- Ba<sub>3</sub>Sr<sub>3</sub>ScInIr<sub>2</sub>O<sub>12</sub> (21-31) surface (No. 155): r²SCAN (remark: may be polar) γ<sub>surf</sub> 1.1 J/m²
- ordered Ba<sub>0.5</sub>Sr<sub>0.5</sub>Ag<sub>2</sub>SiS<sub>4</sub> (010) surface (No. 16): r2SCAN+rVV10 γ<sub>surf</sub> 0.5 J/m²
- Ge<sub>7</sub>S<sub>3</sub> (10-11) surface (No. 147): r²SCAN γ<sub>surf</sub> 0.6 J/m²
- Li2P2Se6 (C2/m), (001) surface: r2SCAN+rVV10 γ<sub>surf</sub> 0.1 J/m²
- CuSiB6 (Cmce), (010) surface: r²SCAN (remark: may be polar) γ<sub>surf</sub> 1.9 J/m²
- NaBaHfSbO<sub>6</sub> (102) surface (No. 129): r²SCAN γ<sub>surf</sub> 1.5 J/m²
- BaTm<sub>2</sub>O<sub>4</sub> (11-20) surface (No. 174): r²SCAN γ<sub>surf</sub> 0.9 J/m²
- Th<sub>4</sub>Ru<sub>3</sub> (100) surface (No. 220): r²SCAN (remark: perhaps lowered by a distortion) γ<sub>surf</sub> 1.3 J/m²
- GeSi<sub>2</sub>O<sub>6</sub> (11-21) surface (No. 145): r²SCAN γ<sub>surf</sub> 1.4 J/m²
- Hf<sub>3</sub>Mo<sub>2</sub>Si<sub>4</sub> (031) surface (No. 19): r²SCAN γ<sub>surf</sub> 2.1 J/m²
- MgV<sub>3</sub>O<sub>6</sub> (1-11) surface (No. 1): r2SCAN+U+rVV10 γ<sub>surf</sub> 1.2 J/m²
- Pd<sub>2</sub>IrSbTe<sub>2</sub> (013) surface (No. 62): GGA-PBEsol γ<sub>surf</sub> 0.8 J/m²